First-principles data

Formula; Case; Method; Log10 of the forward rate constant in s⁻¹ (200 °C); Log10 of the forward rate constant in s⁻¹ (300 °C); Log10 of the forward rate constant in s⁻¹ (400 °C); Log10 of the backward rate constant in s⁻¹ (300 °C, per site at unit coverages)
the reaction SiN(C(CH3)(NCH3))(CH3)* → Me-amd* + Si* on Cu(111); Me-amd: N,N'-dimethylacetamidinate; harmonic transition-state theory on RPBE//rev-vdW-DF2; 1.7; 3.6; 4.9; 10.6